Computed values

At the ωB97M-V//ωB97X-D3(BJ) level, the gas-phase dissociative ionization e⁻ + GeH2(NHMe2) → GeH(NHMe2)⁺ + H + 2 e⁻ (remark: not checked against measurements) shows a thermodynamic energy threshold E_thr at 0 K of 9.03 eV.
According to harmonic transition-state theory on RPBE//rev-vdW-DF2, N₂H₄* decomposition to NH₂NH* and H* on the (0001) face of ruthenium carrying 2.5 acetylacetonate groups per square nanometer (1.59 nm² cell, acac: acetylacetonate) (remark: the barrier may be too high, as the path starts above the reactants' lowest state; any barrier to entering the layer is left out) has a log10 of the reactive sticking coefficient at 300 °C, neglecting site blocking by the layer of -3.5.
At the scalar-relativistic LDA level, a neutral Ni atom interacting with a neutral Kr atom in vacuum (lowest electronic state found, head-on collision, by centre-of-mass energy) (remark: not checked against measurements) shows a turning-point distance for a collision energy of 1 eV of 1.765 Å, a turning-point distance for a collision energy of 3 eV of 1.645 Å, a turning-point distance for a collision energy of 10 eV of 1.459 Å, a turning-point distance for a collision energy of 30 eV of 1.249 Å, a turning-point distance for a collision energy of 100 eV of 1.003 Å and a turning-point distance for a collision energy of 300 eV of 0.797 Å.
According to optB88-vdW//rev-vdW-DF2, CHCHCCC adsorbed on Ni/Si-terminated NiSi(111) (remark: the same calculation in rev-vdW-DF2 missed its lab check) has a formation energy referenced to gas-phase CH₄ and H₂ of 7.03 eV.
According to transition-state theory on PBEsol with r²SCAN+rVV10's prefactor, P/InP(110) (single adatom, bare surface) (remark: the same calculation in r2SCAN+rVV10 missed its lab check on barriers) has a jump rate per path in the next-easiest direction after the easiest at 25 °C of 0.034 s⁻¹, a jump rate per path in the next-easiest direction after the easiest at 100 °C of 28 s⁻¹, a jump rate per path in the next-easiest direction after the easiest at 250 °C of 58000 s⁻¹ and a jump rate per path in the next-easiest direction after the easiest at 400 °C of 4e+06 s⁻¹.
According to ωB97M-V/C-PCM//B3LYP-D4, the aqueous cleavage of the Si-O bond of Si(OH)3-OSn(OH)3 (a cluster model of a silicate of Sn) by water (helped by H3PO4) (3 further explicit waters, etchant at 1 mol/L, associative path) (remark: this method missed its lab check; the metal has fewer neighbors than in many solids, so may react far more easily than its film; the metal may hold too few waters; forms with a further bridge, which can be much lower, were left out) has a maximum Gibbs energy rise from the reactants or any minimum to a later transition state at 25 °C of 68.2 kJ/mol and a log10 of the pseudo-first-order Eyring rate constant per bond in s⁻¹ at 25 °C and 1 mol/L etchant of 0.9.
At the rev-vdW-DF2 on r²SCAN+rVV10 geometries level, the reaction Si-O + H2O → Si-OH + H-O of one molecule with one Si-O bond in densified amorphous SiO2 (at one 1.63 Å bond picked as typical, with the attacked Si bonded to 4 O, and the leaving O to 2 Si at an angle of 131° to the bond) (remark: barely checked against measurements; the glass is a bond-switching model; probably about 0.2 eV too low, to judge by coupled cluster on molecules; the attacked bond doesn't fully break) shows an E_TS (vs. free gas + empty glass) of 1.65 eV.
At the DFT (PBEsol) level, monoclinic (P21/c) Hf0.5Zr0.5O2 with Al on 3.12% of the cation sites, Ga on 3.12% of the cation sites and compensating vacancies on 1.56% of the O sites (stress-free, one quasi-random Hf15Zr15AlGaO63 cell) (remark: not checked against measurements) shows a shortest cell edge in the pseudocubic setting of 5.109 Å, a middle pseudocubic lattice parameter of 5.157 Å and a longest pseudocubic axis of 5.287 Å.
At the HSE06 on r²SCAN geometries level, an H atom (neighbours Zn at 1.61 Å (which has 3 O), Zn at 1.74 Å (4 O), Zn at 1.88 Å (4 O); nearest O at 2.17 and 2.47 Å) at interstitial H (charge 0; as H on metal; nearest metals Zn at 1.6 Å, Zn at 1.7 Å, Zn at 1.9 Å, Zn at 3.2 Å and Zn at 3.2 Å) in amorphous In-Ga-Zn oxide (In:Ga:Zn = 2:1:3) (remark: a learned potential made the glass; the structure isn't a minimum in HSE06; this form is never the stable one in HSE06) shows an A_iso(¹H) of 563 MHz, a principal ¹H hyperfine coupling constant of least magnitude of 561 MHz, a ¹H HFCC (intermediate-magnitude principal component) of 562 MHz and a principal value of A(¹H) with the largest magnitude of 567 MHz.
According to r²SCAN+rVV10, Ca-Si co-doped wurtzite GaN with 16.7% Ca and 16.7% Si on the cation sites ((0001) film at -2% biaxial strain, one quasi-random Ga32Ca8Si8N48 cell, single domain) has a C33 (clamped-ion) of 440 GPa.
At the B2GP-PLYP-D3(BJ)//ωB97X-D3(BJ) level, the gas-phase dissociation Zn(CH2tBu)Cl → ZnCl + CH2tBu (remark: not checked against measurements) shows a dissociation energy at 0 K of 3.07 eV.
According to r²SCAN + a Boltzmann size-effect model, C54 titanium digermanide (Fddd) ((111) top surface, current along [1-10], single crystal with fully diffuse surfaces, with a the shortest axis and c the longest) (remark: not checked against measurements; its bulk resistivity comes from a calculation that missed its lab check) has a 295 K resistivity of a square nanowire, 5 nm × 5 nm cross-section of 38.8 μΩ-cm, a 295 K resistivity of a square nanowire, 10 nm × 10 nm cross-section of 26.6 μΩ-cm and a 295 K resistivity of a square nanowire, 20 nm × 20 nm cross-section of 20.3 μΩ-cm.
According to r²SCAN+rVV10, a 3-atom Ru cluster on bare RuAl(110) (unreacted with the surface) (remark: this method missed its lab check; the slab's magnetism may be an artefact) has an energy of the heaped or upright form less the flat-lying form of 1.56 eV.
According to scalar-relativistic MP2, a neutral V atom interacting with a neutral Cr atom in vacuum (lowest electronic state found, head-on collision, by centre-of-mass energy) (remark: not checked against measurements; far from CCSD(T), as second order isn't enough) has a turning-point distance for a collision energy of 10 eV of 1.152 Å and a turning-point distance for a collision energy of 30 eV of 1.047 Å.
At the HSE06 hybrid DFT level, monoclinic (P21/c) HfO2 with Al on 12.5% of the cation sites and compensating vacancies on 3.12% of the O sites, with the dopants clustered on neighbouring sites (stress-free, Hf28Al4O62 cell) (remark: not checked against measurements) shows a shortest cell edge in the pseudocubic setting of 5.101 Å, a middle pseudocubic lattice parameter of 5.115 Å and a longest pseudocubic axis of 5.274 Å.
According to PBEsol with spin-orbit coupling, a CuInP2S6-type monolayer of CuInP2Se6 in its polar form (the polar form is taken with its dipole pointing up, doped by two symmetric gates, carriers at 300 K, atoms held fixed) (remark: not checked against measurements; rough if the carriers fill a light pocket) has a Fermi level measured upward from the valence band edge for a 2D hole concentration of 10×10¹³ cm⁻² of -216 meV, a Fermi level measured upward from the valence band edge for a 2D hole concentration of 3×10¹³ cm⁻² of -119 meV, a Fermi level measured upward from the valence band edge for a 2D hole concentration of 1×10¹³ cm⁻² of -52 meV, an electron chemical potential referenced to the conduction band minimum (CBM) at n_2D = 1×10¹³ cm⁻² of 144 meV and an electron chemical potential referenced to the conduction band minimum (CBM) at n_2D = 3×10¹³ cm⁻² of 361 meV.
According to r2SCAN meta-GGA, hexagonal silicon carbide (P6₃mc) (4H polytype, in compression along [10-10], other stresses relaxed) has a relative volume change at 12% compressive strain of -8.0 %, a relative volume change at 14% compressive strain of -9.1 %, a relative volume change at 16% compressive strain of -10.1 %, a relative volume change at 16.6% compressive strain of -10.3 %, a relative volume change at 17.3% compressive strain of -10.6 % and a relative volume change at 18% compressive strain of -10.9 %.
At the PBEsol on HSE06 geometries level, C on Al's site in alpha-Al2O3 (R-3c) (charge 0, spin 1/2, about C3 symmetry, nucleus: Al with 6 O at 1.83 to 2.12 Å, 3.17 Å from the atom with the most spin, mean of 3 alike) (remark: the isotropic part lacks core polarization) shows an a_iso(²⁷Al) of 19.6 MHz and an axial part b of the aluminum-27 hyperfine interaction (A∥ = A_iso + 2b) of 1.62 MHz.
At the DD-r²SCAN level, Ga on Zn's site in wurtzite ZnO (P63mc) (in its lowest form at each charge) (remark: not checked against measurements) shows a relaxation volume in charge state +1 with the Fermi level at the valence band maximum of 0.9 Å3, a defect relaxation volume in charge state +1 at E_F = E_CBM of 3.4 Å3, a sensitivity of the defect formation energy to biaxial tensile strain in the (001) plane, charge state +1, electron chemical potential at the VBM of -23 meV/% and a ∂E_form/∂ε for [100] uniaxial loading with free lateral relaxation, tensile strain positive, charge +1, Fermi energy at the VBM of -6 meV/%.
At the transition-state theory on rev-vdW-DF2//r²SCAN+rVV10 level, the reaction MoCl5 → MoCl4* + Cl* at a full inhibitor layer of butanethiol (bound by BuSH + OH* → C4H9S* + H2O; 4.1 per nm²), less one molecule per cell, on amorphous WO₃ with 4.1 OH/nm² (model of the native oxide on W) (1.46 nm² cell, gas at 10 Pa) (remark: not checked against measurements; from a constrained structure, not a true saddle; one patch of a glass that a learned potential made; with estimated vibrations) shows a log10 k_fwd (k_fwd in s⁻¹, adsorbed reactant) at 400 °C of 2.0.
According to r²SCAN+rVV10//PBE0-D3(BJ), the gas-phase reaction CH3N(CH3)CH2CHNCH3 → CH3NCHCH2 + N(CH3)2 (remark: not checked against measurements) has a ΔH_rxn at 298 K of 236.6 kJ/mol.
According to rev-vdW-DF2//r²SCAN+rVV10, the reaction RuO4 → RuO3* + O* at a full inhibitor layer of pivalic acid (bound by tBuCOOH → C5H9O2* + ½ H2; 3.9 per nm²) on pristine (100) surface of TiN (1.78 nm² cell) (remark: not checked against measurements; from a constrained structure, not a true saddle; the reference layer relaxed to a lower form; the top may be a constrained point on the way into the layer) has a transition-state energy referenced to the reactants at infinite separation of 0.70 eV and a ΔE_TS = E_TS(with inhibitor) − E_TS(without inhibitor), best site on each surface of 6.31 eV.
According to B3LYP-D4/C-PCM, the second transition state in the aqueous cleavage of the Si-Si bond of SiHF2-SiH3 (a cluster model of silicon) by water (3 further explicit waters, in pure water, associative path; at this point: Si-Si breaks and 3 H transfers) has a d(Si–Si) for the bond to the leaving group of 3.105 Å and an imaginary frequency magnitude of 100 cm-1.
At the LC-ωPBE-D3(BJ)/SMD//B3LYP-D4 level, the aqueous cleavage of the Si-O bond of Si(CH=CH2)(OH)2-OSiH3 (a cluster model of a low-k film or a silane's monolayer) by acid hydrolysis with H3O⁺ (3 further explicit waters, etchant at 1 mol/L, associative path) (remark: this method missed its lab check; a structure keeps a stray imaginary mode; probably too high, as the hydronium must stay beside the bond) shows a Gibbs free energy ΔG at 25 °C of the second transition state, in which the Si–O bond breaks and H is transferred, referenced to infinitely separated reactants of 88.6 kJ/mol.